First-principles data

formula	space group	case	functional	remark	result
dissociation of adsorbed Al(CH₃)Br into adsorbed Al(CH₃) and Br on W(110)	-	-	harmonic transition-state theory on optB88-vdW//rev-vdW-DF2	the same calculation in rev-vdW-DF2 missed its lab check on barriers; a bond is so stretched that an adsorbate may be little more than its pieces	log10 k_fwd (s⁻¹) at 200 °C 12.5; log10 k_fwd (s⁻¹) at 300 °C 12.5; log10 k_fwd (s⁻¹) at 400 °C 12.5
amorphous InGaZnO4 (cooled at 3 K/ps)	-	H atom (neighbours Zn at 1.66 Å (which has 3 O), In at 1.87 Å (5 O), Zn at 1.97 Å (4 O); nearest O at 2.45 and 2.48 Å) at an O vacancy holding one H (charge -1; as H on metal; the missing O was bonded to 1 In, 1 Ga and 2 Zn; nearest metals Zn at 1.6 Å, Zn at 1.9 Å, Ga at 2.2 Å, In at 2.6 Å and Ga at 3.0 Å)	LAK on r2SCAN geometries	such values missed their lab check, which had only other elements; a learned potential made the glass; metals trap two of the electrons, and in HSE06 such forms are almost never as stable as charge +1	²H QCC (C_Q) 0.040 MHz; electric field gradient asymmetry parameter 0.89
gaseous BiMe2⁺	-	singlet, cation of: dimethylbismuth	ωB97X-D3(BJ)	-	ZPE correction 1.941 eV
surface reaction CCCCC_ads → CCC_ads + C2_ads on Al₃Ta(110), Al termination	-	-	harmonic transition-state theory on optB88-vdW//rev-vdW-DF2	the same calculation in rev-vdW-DF2 missed its lab check on barriers	log10 k_fwd (s⁻¹) at 200 °C 3.5; log10 k_fwd (s⁻¹) at 300 °C 5.2; log10 k_fwd (s⁻¹) at 400 °C 6.3; base-10 logarithm of the per-site reverse rate constant in s⁻¹ at 300 °C and unit coverages -3.9
the aqueous cleavage of the Ti-O bond of Ti(OH)3-OSi(OH)3 (a cluster model of a silicate of Ti) by H3PO4	-	3 further explicit waters, etchant at 1 mol/L, a path on which the metal first binds the new group	ωB97M-V/SMD//B3LYP-D4	this method missed its lab check; the change with temperature is unreliable; the metal has fewer neighbors than in many solids, so may react far more easily than its film; the metal may hold too few waters; ωB97M-V's barriers on metals are below measured ones; forms with a further bridge, which can be much lower, were left out	Gibbs free energy of activation ΔG‡ at 80 °C for the greatest climb from the reactants or any previously reached minimum (whether or not on the path) 48.6 kJ mol⁻¹; per-bond log10 TST rate (rate in s⁻¹) for 1 M etchant at T = 80 °C 5.7; Gibbs free energy of activation ΔG‡ at 160 °C for the greatest climb from the reactants or any previously reached minimum (whether or not on the path) 48.9 kJ mol⁻¹; per-bond log10 TST rate (rate in s⁻¹) for 1 M etchant at T = 160 °C 7.1
ZnO (P63mc) with Zr on 6.25% of the Zn sites (2.6×10²¹ cm⁻³)	-	periodic array of neutral dopants, at the undoped r2SCAN lattice, no spin-orbit coupling	DFT (r2SCAN)	not checked against measurements	electron–dopant coupling strength (RMS matrix element × cell volume, Δk = 0.60 Å⁻¹, 1.05 eV from the CB edge) 16 eV Å³
amorphous Al₂O₃ surface bearing 7.2 OH groups per nm²	-	reaction O-H* + RuCp2 → O-Ru(C5H5)* + CpH (RuCp2 = bis(cyclopentadienyl)ruthenium), 1.11 nm² cell, gas at 10 Pa	transition-state theory on HSE06-D3(BJ)//r2SCAN+rVV10	r2SCAN+rVV10 missed its lab check on sticking probabilities; one patch of a glass that a learned potential made; the slab has a lower form	Arrhenius activation energy of the surface reaction starting from the adsorbed state at 250 °C 2.29 eV; common logarithm of the forward reaction rate coefficient (per second, from the adsorbed state) at 250 °C -10.3; log10 of the reverse rate constant in s⁻¹ at 250 °C 8.3; log10 of the reaction probability per impingement at T = 250 °C -18.2
isolated F⁰–Cr⁰ atom pair	-	lowest electronic state found, relative to the separate atoms	scalar-relativistic Hartree-Fock	not checked against measurements	E_int at R = 0.4 Å 919.7 eV; E_int at R = 0.45 Å 657.2 eV; E_int at R = 0.5 Å 467.8 eV; E_int at R = 0.6 Å 245.7 eV; E_int at R = 0.7 Å 137.6 eV; E_int at R = 0.8 Å 82.34 eV
additional O adatom on Mo(110) already carrying 9.1 O atoms/nm²	-	1.75 nm² cell	r2SCAN+rVV10//rev-vdW-DF2	the same calculation in rev-vdW-DF2 missed its lab check on clean surfaces; the clean surface's cell may differ in width	adsorption energy relative to that on the clean surface (positive = destabilized) 0.48 eV
zinc-blende GeSi	-	interstitial aluminum atom, ordered model, charge +1, no free-carrier scattering	r2SCAN + T-matrix and Boltzmann transport	this method missed its lab check on dopants that give free carriers; the real, disordered material conducts heat much less well	lattice thermal conductivity at 300 K for a defect concentration of 1 × 10¹⁷ cm⁻³ 128 W/(m K); lattice thermal conductivity κ_L (300 K, 1e18 defects/cm³) 126 W/(m K); phonon contribution to the thermal conductivity at 300 K with 1 × 10¹⁹ defects per cm³ 113 W/(m K); 300 K lattice thermal conductivity at a defect density of 1E20 cm-3 70.2 W/(m K); κ_ph (T = 300 K, n_def = 1 × 10²¹ cm⁻³) 28.8 W/(m K)
gas-phase dissociation CFCl2Br⁺ (in loosely held pieces) → CFClBr⁺ + Cl	-	-	ωB97M-V//ωB97X-D3(BJ)	not checked against measurements	dissociation energy (T = 0 K) 0.89 eV
a-GaZnO (Ga:Zn = 2:1)	-	O atom (bonded to 2 Ga and 1 Zn; 2.88 Å from the defect) at an O vacancy (charge 0; the missing O was bonded to 3 Ga; nearest metals Ga at 1.4 Å, Ga at 1.6 Å, Ga at 2.3 Å, Zn at 3.2 Å and Ga at 3.3 Å)	HSE06 on r2SCAN geometries	such values missed their lab check; a learned potential made the glass	¹⁷O NMR quadrupolar coupling parameter C_Q 5.53 MHz
the reaction CHOH* → HCO* + H* on Si-terminated IrSi(011) (axes b < a < c)	-	-	r2SCAN+rVV10//rev-vdW-DF2	the same calculation in rev-vdW-DF2 missed its lab check	barrier height from the adsorbed reactant to the transition state 0.44 eV
(101̄4) MgCl₂ surface	-	reaction Mg(hfac)* + Cl* + Hhfac(g) → Mg(hfac)2* + HCl(g) at a top Mg atom (originally bonded to 5 Cl), 1.56 nm² cell	RPBE//r2SCAN+rVV10	not checked against measurements	reaction energy ΔE for taking up the ligand 0.47 eV
α-quartz silicon(IV) oxide	-	interstitial aluminum atom	r2SCAN with HSE06 band edges	a lower state may be missing; an unsure finite-size correction; such peaks were too low in GaN	emission peak energy for radiative electron capture in charge state +3 2.41 eV
Si(001)-(2×1):H surface, apart from the reacting sites	-	reaction SiH3Cl(g) → SiH2Cl* + H* (dissociative adsorption) at the two atoms of one dimer (bare Si and bare Si), 2.36 nm² cell	transition-state theory on HSE06-D3(BJ)//r2SCAN+rVV10 with a CCSD(T) cluster correction	r2SCAN+rVV10 missed its lab check on barriers	log10(rate/s⁻¹) per free site from the gas at 1 Torr, 400 °C 2.6; log10(rate/s⁻¹) per free site from the gas at 1 Torr, 600 °C 2.4; log10(rate/s⁻¹) per free site from the gas at 1 Torr, 800 °C 2.3; log10(rate/s⁻¹) per free site from the gas at 1 Torr, 1000 °C 2.3; log10(k/s⁻¹) from the adsorbed state at 400 °C 11.1; log10(k/s⁻¹) from the adsorbed state at 600 °C 11.4
clean Cu(111) surface	-	surface Cu atom (bonded to H and 9 Cu; level with the adsorbate-free surface's top heavy atom; one of 3 alike) beside adsorbed atomic H, coverage 1.14 per nm²	PBEsol ΔSCF on r2SCAN+rVV10 geometries	-	Cu 2p3/2 binding energy (referenced to the Fermi level, calibrated to one measured line) 932.72 eV; XPS chemical shift of Cu 2p3/2 from the substrate component -0.10 eV
Pt(111)/a-ZrO₂/Pt(111) stack	-	interface 1	DFT (PBEsol)	one small model of the interface; the same calculation in HSE06 failed its lab check	E_CBM(oxide) − E_F 2.12 eV
gas-phase dissociative ionization e⁻ + SiF(NMe2)3 → SiF(NMe2)2 + NMe2⁺ + 2 e⁻	-	-	ωB97M-V//ωB97X-D3(BJ)	not checked against measurements; a ground state's spin is unsure; the ion is taken intact, though it has a lower isomer	reaction threshold energy from thermochemistry at 0 K 13.25 eV
wurtzite gallium mononitride	-	manganese on the gallium site, charge 0, spin 2, about C3v symmetry, nucleus: N with 3 Ga at 1.92 to 1.96 Å and 1 Mn at 2.00 Å, 2.0 Å from the atom with the most spin, mean of 3 alike	PBEsol on HSE06 geometries	-	isotropic part of the nitrogen-14 hyperfine tensor 2.59 MHz; axial part b of the ¹⁴N hyperfine interaction (A∥ = a_iso + 2b) -0.70 MHz; e²Qq/h (¹⁴N) -1.05 MHz; site spin magnetisation (Voronoi-cell integration) 0.088 electrons
amorphous In-Ga oxide (In:Ga = 1:1)	-	O atom (bonded to 3 In and 1 Ga; 3.13 Å from the defect) at an O vacancy holding one H (charge +1; as H on metal; the missing O was bonded to 3 In; nearest metals In at 2.0 Å, In at 2.2 Å, In at 2.5 Å, Ga at 3.4 Å and In at 3.4 Å)	LAK on r2SCAN geometries	such values missed their lab check; a learned potential made the glass	¹⁷O NMR quadrupolar coupling parameter C_Q -2.31 MHz
monoclinic hafnium(IV) oxide	-	phosphorus on the oxygen site, charge -1, on the O site with 3 Hf at 2.04 to 2.14 Å, atom: Hf with 6 O at 2.05 to 2.35 Å and 1 P at 2.38 Å, 2.4 Å from the defect	PBEsol ΔSCF on r2SCAN geometries	such values missed their lab check, which had only other elements; the frozen core may make Hf's shifts 10 to 20% too large	ΔBE(Hf 4f) vs. defect-free bulk -0.89 eV
gaseous HfCl4(NMe3)	-	name: tetrachloro(trimethylamine)hafnium	binary-encounter-Bethe (BEB) theory on Hartree-Fock orbitals with an ωB97M-V threshold	not checked against measurements; Hartree-Fock's electronic state may differ from DFT's	σ_ion (total, electron impact, 100 eV) 24.7 Å²; σ_ion (total, electron impact, 200 eV) 19.5 Å²; σ_ion (total, electron impact, 500 eV) 11.4 Å²; σ_ion (total, electron impact, 1000 eV) 6.88 Å²
CH₂C on Co/Si-terminated CoSi₂(110)	-	-	r2SCAN+rVV10//rev-vdW-DF2	the same calculation in rev-vdW-DF2 missed its lab check	formation energy w.r.t. CH₄(g) + H₂(g) 2.71 eV
gaseous GaH3(OH2)	-	name: aquatrihydridogallium	ωB97M-V//ωB97X-D3(BJ)	-	proportion of Ga 4p character in the extra electron's orbital at the fragmented anion geometry 77 %; proportion of Ga 4s character in the extra electron's orbital at the fragmented anion geometry 11 %; proportion of H 1s character in the extra electron's orbital at the fragmented anion geometry 8 %; √⟨r²⟩ for the orbital holding the added electron in the fragmented anion 2.1 Å
wurtzite Ga0.75Sc0.25N with compensating vacancies on 4.17% of the cation sites and compensating vacancies on 4.17% of the N sites	-	stress-free, one quasi-random Ga34Sc12N46 cell	r2SCAN+rVV10	not checked against measurements	ε_⊥^S (static, E ⊥ c) 11.68; static dielectric constant along c at fixed strain 13.36
Ru(0001) with a quarter monolayer of atomic oxygen adsorbed at hcp hollows in a (2×2) arrangement	-	surface Ru atom (bonded to H, O and 9 Ru; 1.1 Å below the adsorbate-free surface's top heavy atom; one of 4 alike) beside the adsorbed product of the step H2 → H* + H* (H2 dissociates at a bond to H), coverage 0.99 per nm²	PBEsol ΔSCF on r2SCAN+rVV10 geometries	the product may have lower forms	Ru 3d5/2 binding energy (referenced to the Fermi level, calibrated to one measured line) 280.06 eV; XPS chemical shift of Ru 3d5/2 from the substrate component 0.07 eV
gas-phase reaction CrO2F2 → CrO2F + F	-	-	a collision-limit estimate on PBE0-D3(BJ)	not checked against measurements	log10 of an upper bound on the high-pressure rate constant in s⁻¹ at 200 °C -26.2; log10 of an upper bound on the high-pressure rate constant in s⁻¹ at 300 °C -18.5; log10 of an upper bound on the high-pressure rate constant in s⁻¹ at 400 °C -13.1
C in place of one Ni atom 4.0 Å below the ferromagnetic Ni(111) surface	-	C relaxes off the site	r2SCAN+rVV10 on rescaled rev-vdW-DF2 geometries	the same calculation in rev-vdW-DF2 missed its lab check on pure metals	E_sub (C vs. CH₄(g) − 2 H₂(g), Ni vs. FM solid Ni) 3.63 eV
the reaction Ni(acac)2(g) + 2 SiH3N(CH3)2(g) → NiSi2(s) + 2 CH3NCH2(g) + 3 C2H2(g) + 4 CO(g) + 8 H2(g)	-	acac: acetylacetonate	optB88-vdW//rev-vdW-DF2	this method missed its lab check, putting depositions too far uphill	reaction energy without zero-point or thermal corrections 14.86 eV; reaction Gibbs energy at 200 °C with all gaseous species at partial pressures of 1 bar 3.65 eV; reaction Gibbs energy at 300 °C with all gaseous species at partial pressures of 1 bar 1.71 eV; reaction Gibbs energy at 400 °C with all gaseous species at partial pressures of 1 bar -0.25 eV
a Ga dangling bond (backed by three As) near the interface of Al2O3 on In0.5Ga0.5As(110)	-	0.8 Å into the In0.5Ga0.5As from interface 2, the lower (110) face of In0.5Ga0.5As against Al2O3	DFT (r2SCAN)	one site in one model; one charge is only metastable; the same calculation in HSE06 failed its lab check on Si and SiC	trap energy E_T − E_V for the +1/0 transition, with respect to the In₀.₅Ga₀.₅As valence band 0.91 eV; trap energy E_T − E_V for the 0/-1 transition, with respect to the In₀.₅Ga₀.₅As valence band 0.99 eV
L12 TiZn₃	Pm3̄m	-	optB88-vdW//rev-vdW-DF2	not checked against measurements	Gibbs free energy of formation at 200 °C (harmonic approximation) -0.177 eV/atom; Gibbs free energy of formation at 300 °C (harmonic approximation) -0.171 eV/atom; Gibbs free energy of formation at 400 °C (harmonic approximation) -0.165 eV/atom